Computed values

Calculations on a Ga atom (bonded to 4 O; 3.76 Å from the defect) at an O vacancy (charge 0; the missing O was bonded to 1 In, 1 Ga and 1 Zn; nearest metals Ga at 1.5 Å, Zn at 1.7 Å, In at 2.1 Å, Ga at 2.8 Å and Ga at 3.3 Å) in amorphous InGaZnO4 of low density (5.53 g/cm³) with HSE06 on r2SCAN geometries (remark: such values missed their lab check; a learned potential made the glass) yield a quadrupole coupling C_Q of ⁷¹Ga of 14.1 MHz.